DFT results

When CuMn7(PO4)12 [No. 1] is calculated with r2SCAN+U, the site moments (Cu) is 0.38 μB.

We ran DFT (r2SCAN) on Fe4NiRh [C2/m] and found that its site moments (Ni) is 0.94 μB and its site moments (Rh) is 0.97 μB.

We ran DFT (r2SCAN) on Ca2EuTaO6 [No. 7] and found that its site moments (Eu) is 5.95 μB.

We ran DFT (r2SCAN) on NaCoHfS3 [No. 11] and found that its site moments (Co) is 1.89 μB and its site moments (Hf) is -0.03 μB.

When MnPdGe [No. 189] is calculated with DFT (r2SCAN), the site moments (Mn) is 3.90 μB and the site moments (Pd) is -0.04 μB.

We ran DFT (r2SCAN) on MnCo3Sb12 [No. 148] and found that its site moments (Mn) is 3.04 μB and its site moments (Co) is -0.30 μB.

When CuPdF4 [No. 14] is calculated with DFT (r2SCAN), the site moments (Cu) is 0.71 μB and the site moments (Pd) is 0.05 μB.

We ran DFT (r2SCAN) on Cs2NbF6 [No. 63] and found that its site moments (Nb) is 0.45 μB.